ion-pair production in the gas phase (e + TaOF3 → TaOF2⁺ + F⁻ + e) | r2SCAN-D4//ωB97X-D3(BJ) (remark: not checked against measurements) | thermochemical threshold Eth(0 K) 12.26 eV
gas-phase dissociative ionization e⁻ + BMe(OMe) → BMe⁺ + OCH3 + 2 e⁻ | B2GP-PLYP-D3(BJ)//ωB97X-D3(BJ) (remark: not checked against measurements) | thermochemical threshold Eth(0 K) 13.39 eV
gas-phase dissociative ionization e⁻ + RhCp(C2H4)(CO) → Rh(C2H4)(CO)⁺ + Cp + 2 e⁻ | r2SCAN-D4//ωB97X-D3(BJ) (remark: not checked against measurements; a ground state's spin is unsure) | thermochemical threshold Eth(0 K) 10.89 eV
dissociative ionization of gas-phase IrOF by electron impact to give IrF⁺ + O + 2e⁻ | ωB97M-V//ωB97X-D3(BJ) (remark: not checked against measurements; unsure, as CCSD(T) disagrees; includes a large, rough spin-orbit shift) | thermochemical threshold Eth(0 K) 14.84 eV
the gas-phase ion-pair formation e⁻ + MoH(CO)4 → MoH(CO)3⁻ + CO⁺ + e⁻ | CCSD(T)//ωB97X-D3(BJ) (remark: not checked against measurements) | thermochemical threshold Eth(0 K) 12.36 eV
formation of the SiH3⁺/P(SiH3)⁻ ion pair in electron collisions with free P(SiH3)2 molecules | CCSD(T)//ωB97X-D3(BJ) (remark: not checked against measurements) | thermochemical threshold Eth(0 K) 9.32 eV
the gas-phase dissociative electron attachment e⁻ + CuCl(PF3) → CuCl⁻ + PF3 | ωB97M-V//ωB97X-D3(BJ) (remark: not checked against measurements) | thermochemical threshold Eth(0 K) 0.17 eV
ion-pair production in the gas phase (e + S2Cl2 → SSCl⁺ + Cl⁻ + e), parent molecule: disulfur dichloride | ωB97M-V//ωB97X-D3(BJ) (remark: not checked against measurements) | thermochemical threshold Eth(0 K) 7.70 eV
formation of the CO⁺/CoH⁻ ion pair in electron collisions with free CoH(CO) molecules | CCSD(T)//ωB97X-D3(BJ) (remark: not checked against measurements; a ground state's spin is unsure) | thermochemical threshold Eth(0 K) 14.94 eV
gas-phase EI fragmentation pathway GeCl2I2 + e⁻ → GeClI2 + Cl⁺ + 2e⁻ | PBE0-D3(BJ)//ωB97X-D3(BJ) (remark: not checked against measurements) | thermochemical threshold Eth(0 K) 16.48 eV
gas-phase dissociative ionization e⁻ + Mo(SiMe3)F5 → Mo(SiMe3)F4 + F⁺ + 2 e⁻ | r2SCAN-D4//ωB97X-D3(BJ) (remark: not checked against measurements; the neutral has a lower form) | thermochemical threshold Eth(0 K) 21.50 eV
the gas-phase ion-pair formation e⁻ + SiH3(SiMe3) → SiH2(SiMe3)⁺ + H⁻ + e⁻ | B2GP-PLYP-D3(BJ)//ωB97X-D3(BJ) (remark: not checked against measurements) | thermochemical threshold Eth(0 K) 10.16 eV